{"compound": "SrCa2O3", "space_group": "Immm", "method": "DD-r²SCANH", "calculated minimum direct band gap [eV]": 5.452}
{"compound": "chalcopyrite CdSiP2", "system": "uniaxial [110] strain of +2.4%", "method": "hybrid DFT (HSE06)", "calculated minimum direct band gap [eV]": 1.853, "measured": "unstrained CdSiP2 (chalcopyrite, I-42d): smallest direct gap 2.71 eV (90 K, thermoreflectance)"}
{"compound": "Li2PtH6", "space_group": "Fm-3m", "method": "DFT-PBEsol", "calculated minimum direct band gap [eV]": 4.289}
{"compound": "BaTiS3", "space_group": "R-3c", "system": "lattice parameters set to BaHfS3 values", "method": "hybrid DFT (HSE06)", "calculated minimum direct band gap [eV]": 0.840, "measured": "unstrained BaTiS3 (hexagonal, P63cm): band gap 0.3 eV (approximate value)"}
{"compound": "stannite Cu2CdSnTe4", "method": "evGW@r²SCAN", "calculated minimum direct band gap [eV]": 0.291}
{"compound": "Cd4Hg2STe5", "space_group": "P3m1", "method": "hybrid DFT (HSE06)", "calculated minimum direct band gap [eV]": 0.386, "hole effective mass mh* harmonically averaged over directions [mₑ]": 0.141}
{"compound": "KSrHgSb", "space_group": "F-43m", "method": "DFT-PBEsol", "calculated minimum direct band gap [eV]": 0.982}
{"compound": "Sr4PBiO", "space_group": "I4mm", "method": "hybrid DFT (HSE06)", "calculated minimum direct band gap [eV]": 1.743}
{"compound": "Mg2Cd3ZnSe6", "space_group": "P-4m2", "method": "hybrid DFT (HSE06)", "calculated minimum direct band gap [eV]": 2.218}
{"compound": "CuAgAl2S2Se2", "space_group": "P1", "method": "PBEsol0", "calculated minimum direct band gap [eV]": 3.169}
{"compound": "GaAlB3N5", "space_group": "R3m", "system": "at 10 GPa", "method": "hybrid DFT (HSE06)", "calculated minimum direct band gap [eV]": 4.892}
{"compound": "HfSSe", "space_group": "P3m1", "method": "HSE06+D3(BJ)", "calculated minimum direct band gap [eV]": 2.436}